Calculated properties

interstitial-type H defect near the boundary of non-crystalline La2O3 on non-crystalline SiO2, within amorphous La2O3, 5.3 Å off interface 2, attached to 1 O in charge state q = +1, to 3 La in charge state q = -1 by HSE (remark: one site in one model; a metastable level; the H stays a proton, with its electrons on the stack's own atoms; not converged with the cell's size; this method missed its lab check) -> E(+1/0) − EV, with EV of amorphous La2O3 4.15 eV, depth of the (+1/0) defect level below the conduction band edge of amorphous La2O3 0.58 eV, E(+1/0) − EV, with EV of amorphous SiO2 6.22 eV, depth of the (+1/0) defect level below the conduction band edge of amorphous SiO2 1.26 eV, E(0/-1) − EV, with EV of amorphous La2O3 2.37 eV, depth of the (0/-1) defect level below the conduction band edge of amorphous La2O3 2.36 eV